Calculated properties

crystal; space group; method; formation energy from the elements [eV atom⁻¹]
Mn2ClI5; Amm2; rev-vdW-DF2; -0.68
AgZnBi; C2/m; DFT-HSE06; 0.03
Au3VTe4; P-42m; DFT-PBEsol; -0.03
In4Al3P5Bi2; R3m; DFT-PBEsol; -0.12